Computed values

pristine Ru(0001), (cyclopentadienyl)tris(dimethylamido)hafnium adsorbed on a full inhibitor layer of ethanol (bound by EtOH → C2H5O* + ½ H2; 5.7 per nm²), less one molecule per cell,, supercell area of 1.57 nm² by optB88-vdW//r²SCAN+rVV10 (remark: not checked against measurements) → adsorption energy for molecular (undissociated) adsorption, negative if favourable -0.86 eV
reaction AlH(CH3)2* → Al(CH3)2* + H* on Al-terminated θ-CuAl2(001) precovered with 2.2 acac per nm², 1.83 nm² cell, acac: acetylacetonate by optB88-vdW//rev-vdW-DF2 (remark: the same calculation in rev-vdW-DF2 missed its lab check on clean surfaces' barriers; the surface itself rearranges; the layer has a lower arrangement that the search missed; counts from the reactant's rearranged layer) → reverse reaction barrier with respect to separately adsorbed products 0.61 eV
heavily gallium-doped germanium (Fd-3m, 3.12% of sites substituted, 1.4×10²¹ cm⁻³), neutral dopants arranged periodically, fixed undoped r2SCAN cell, without spin-orbit interaction, Ec evaluated at L by TASK on r²SCAN geometries (remark: not checked against measurements) → Ec(Γ) − E_CBM in the undoped host -0.077 eV, change in Γ-valley energy upon doping, measured from the conduction band edge 0.026 eV, CBM-referenced energy of the pristine host's conduction valley at 0.81 of the Γ→X path 0.439 eV, doping-induced change in the Δ-valley energy (k = 0.81 ΓX) relative to the conduction band edge -0.033 eV
hexagonal TaSi₂ (P6₂22, hexagonal), interstitial tungsten atom (Wᵢ) by optB86b-vdW on r²SCAN geometries (remark: not checked against measurements) → impurity formation energy of W with μ_W = E_bulk(W) 5.37 eV
alpha-cristobalite SiO₂ (101) surface, single silanol coverage 4.9 /nm², reaction O-SiCl3* + H2O → O-SiCl2(OH)* + HCl (co-reactant's ligand exchange; following O-H* + SiCl4 → O-SiCl3* + HCl; the grafted Si is bonded to one O of the surface), surface supercell of 1.63 nm² by transition-state theory on r²SCAN+rVV10 (remark: this method missed its lab check on barriers; a higher saddle may lie on the way) → log₁₀ of the rate of crossing the barrier from the gas, per free site, in s⁻¹, at p = 1 Torr and T = 100 °C 1.7, log₁₀ of the rate of crossing the barrier from the gas, per free site, in s⁻¹, at p = 1 Torr and T = 200 °C 1.4, log₁₀ of the rate of crossing the barrier from the gas, per free site, in s⁻¹, at p = 1 Torr and T = 300 °C 1.2, log₁₀ of the rate of crossing the barrier from the gas, per free site, in s⁻¹, at p = 1 Torr and T = 400 °C 1.0, log10 of the rate constant in s⁻¹ from the adsorbed state at 100 °C 3.4, log10 of the rate constant in s⁻¹ from the adsorbed state at 200 °C 5.0
monoclinic HfO2 (P21/c), Ru on Hf's site, net spin 2 μB at charge +2 and 3 μB at charge +1 by r2SCAN → mass-weighted atomic displacement between the relaxed +2 and +1 charge states 3.68 amu^½ Å, largest shift in atomic position between the relaxed +2 and +1 charge states 0.37 Å
layered hexagonal (held flat) GaN with Mg on 25% of the cation sites and Hf on 25% of the cation sites, stress-free, one quasi-random Ga24Mg12Hf12N48 cell by LDA (remark: not checked against measurements) → energy relative to the wurtzite phase 100.6 meV per formula unit
a-In–Ga–Zn–O with cation ratio In:Ga:Zn = 1:3:2, O atom (bonded to 1 Ga and 3 Zn at 1.91 to 2.23 Å), quenched sample no. 5, free of defects by r2SCAN (remark: such values missed their lab check; a learned potential made the glass; the sign means little, as η is near 1) → ¹⁷O quadrupolar coupling constant C_Q -2.01 MHz, η (EFG) 0.93